At the DFT-HSE06 level, cubic BAs (space group F-43m) (at 10 GPa) shows a calculated lowest direct band-gap energy E_dir of 4.226 eV. In the lab, BAs (F-43m) at ambient pressure shows a smallest direct gap of 4.12 eV (298 K, ellipsometry). According to GW (G₀W₀@PBE), tetragonal Al1 Ga2 P1 Sb2 (space group No. 119) has a calculated lowest direct band-gap energy E_dir of 1.251 eV. At the HSE06@PBE level, In1 P1 (+0.75% biaxial strain in the (111) plane) shows a calculated lowest direct band-gap energy E_dir of 1.204 eV. In the lab, unstrained In1 P1 (F-43m) shows a band gap of 1.35 eV (300 K). According to r2SCAN+rVV10, ScInN2 (space group R3m) (at 5 GPa) has a calculated lowest direct band-gap energy E_dir of 1.775 eV. At the GW (G₀W₀@PBE) level, half-Heusler LiZnP (at 12 GPa) shows a calculated lowest direct band-gap energy E_dir of 3.227 eV. At the GLLB-SC level, tetragonal C2 Mg1 (space group No. 139) shows a calculated lowest direct band-gap energy E_dir of 4.734 eV. At the DFT (LDA) level, orthorhombic Cd2 S3 Zn1 (space group No. 44) shows a calculated lowest direct band-gap energy E_dir of 1.098 eV. At the DFT (LDA) level, 3C-SiC shows a calculated lowest direct band-gap energy E_dir of 4.553 eV. In the lab, it shows a smallest direct gap of 6.0 eV (3C, 298 K).